First-principles data

Q: What does DFT (r2SCAN) give for I1 K1 O3 (space group R-3)?
A: The highest Γ-point phonon frequency without LO–TO splitting is 797 1/cm, the position of the strongest Raman peak between 700 and 1400 cm⁻¹ is 777 1/cm, the Raman scattering efficiency of the strongest peak in the 700–1400 cm⁻¹ range is 484.3 10⁻⁹ per cm and steradian, the Raman efficiency summed over all non-longitudinal modes between 700 and 1400 cm⁻¹ is 597.7 10⁻⁹ per cm and steradian and the Raman area ratio A_peak/A_total (strongest peak within 700–1400 cm⁻¹ over full spectrum) is 37 %.

Q: What does DFT (r2SCAN) give for Li5SrPt intermetallic (space group P4/mmm)?
A: The highest Γ-point phonon frequency without LO–TO splitting is 404 1/cm, the lowest optical phonon frequency is 32 1/cm and the Sr vibrational wavenumber (in phase with its own images) is 49 1/cm.

Task: estimate the DFT (r2SCAN) result for Br2 Ga1 H2 P1 (space group Imm2).
Answer: highest Γ-point phonon frequency without LO–TO splitting 2461 1/cm, position of the strongest Raman peak between 120 and 400 cm⁻¹ 231 1/cm, Raman scattering efficiency of the strongest peak in the 120–400 cm⁻¹ range 437.5 10⁻⁹ per cm and steradian, Raman efficiency summed over all non-longitudinal modes between 120 and 400 cm⁻¹ 630.3 10⁻⁹ per cm and steradian and Raman area ratio A_peak/A_total (strongest peak within 120–400 cm⁻¹ over full spectrum) 27 %

Q: What does DFT (r2SCAN) give for Cl2 Cs2 F4 Pd1 (space group I4/mmm)?
A: The highest Γ-point phonon frequency without LO–TO splitting is 569 1/cm, the Raman shift of the most intense peak is 296 1/cm, the dS/dΩ of the strongest Raman line with ω > 50 cm⁻¹ is 1628.8 10⁻⁹ per cm and steradian, the combined scattering efficiency of all Raman peaks above 50 cm⁻¹ (longitudinal optical phonons omitted) is 2368.1 10⁻⁹ per cm and steradian and the area of the strongest Raman peak normalized to the total area above 50 cm⁻¹ (LO phonons omitted) is 69 %.

Q: What does DFT (r2SCAN) give for SrRh2P4 (strontium rhodium phosphide) (space group I4/mmm)?
A: The highest Γ-point phonon frequency without LO–TO splitting is 531 1/cm, the lowest optical phonon frequency is 85 1/cm and the Sr vibrational wavenumber (in phase with its own images) is 104 1/cm.

Q: What does DFT (r2SCAN) give for NaLaTi2O6 (sodium lanthanum titanium oxide) (space group R3)?
A: The highest Γ-point phonon frequency without LO–TO splitting is 831 1/cm, the position of the strongest Raman peak between 120 and 400 cm⁻¹ is 202 1/cm, the Raman scattering efficiency of the strongest peak in the 120–400 cm⁻¹ range is 1593.5 10⁻⁹ per cm and steradian, the Raman efficiency summed over all non-longitudinal modes between 120 and 400 cm⁻¹ is 5048.8 10⁻⁹ per cm and steradian and the Raman area ratio A_peak/A_total (strongest peak within 120–400 cm⁻¹ over full spectrum) is 20 %.

Task: estimate the r²SCAN+rVV10 result for Al1 Br1 S1 (space group Pnma).
Answer: highest Γ-point phonon frequency without LO–TO splitting 514 1/cm, position of the strongest Raman peak between 120 and 400 cm⁻¹ 217 1/cm, Raman scattering efficiency of the strongest peak in the 120–400 cm⁻¹ range 354.8 10⁻⁹ per cm and steradian, Raman efficiency summed over all non-longitudinal modes between 120 and 400 cm⁻¹ 477.2 10⁻⁹ per cm and steradian and Raman area ratio A_peak/A_total (strongest peak within 120–400 cm⁻¹ over full spectrum) 45 %

Task: estimate the DFT (r2SCAN) result for Br1 Cl3 La4 O4 (space group P4mm).
Answer: highest Γ-point phonon frequency without LO–TO splitting 534 1/cm, position of the strongest Raman peak between 120 and 400 cm⁻¹ 316 1/cm, Raman scattering efficiency of the strongest peak in the 120–400 cm⁻¹ range 82.2 10⁻⁹ per cm and steradian, Raman efficiency summed over all non-longitudinal modes between 120 and 400 cm⁻¹ 253.9 10⁻⁹ per cm and steradian and Raman area ratio A_peak/A_total (strongest peak within 120–400 cm⁻¹ over full spectrum) 19 %

Q: What does DFT (PBEsol) give for K2ThV2O8 (potassium thorium vanadium oxide) (space group R-3m) (window: 120 400)?
A: The highest Γ-point phonon frequency without LO–TO splitting is 962 1/cm.

Task: estimate the DFT (r2SCAN) result for B2 La3 N3 (space group Cm).
Answer: highest Γ-point phonon frequency without LO–TO splitting 1055 1/cm, lowest optical phonon frequency 90 1/cm and root-mean-square vibrational frequency 459 1/cm

Q: What does r²SCAN+rVV10 give for anti-Ruddlesden–Popper Ca4Bi2O?
A: The highest Γ-point phonon frequency without LO–TO splitting is 328 1/cm, the Raman shift of the most intense peak is 163 1/cm, the dS/dΩ of the strongest Raman line with ω > 50 cm⁻¹ is 1251.7 10⁻⁹ per cm and steradian, the combined scattering efficiency of all Raman peaks above 50 cm⁻¹ (longitudinal optical phonons omitted) is 2568.5 10⁻⁹ per cm and steradian and the area of the strongest Raman peak normalized to the total area above 50 cm⁻¹ (LO phonons omitted) is 49 %.

Q: What does r²SCAN+rVV10 give for K2YbH2F2 (space group I4/mmm)?
A: The highest Γ-point phonon frequency without LO–TO splitting is 1115 1/cm, the position of the strongest IR band is 264 1/cm, the relative contribution of the strongest band to the total infrared intensity is 55 %, the integrated molar absorption coefficient of the strongest IR line is 2941 km/mol per formula unit and the summed intensity of all IR-active modes per unit volume is 39.51 km/mol per Å³.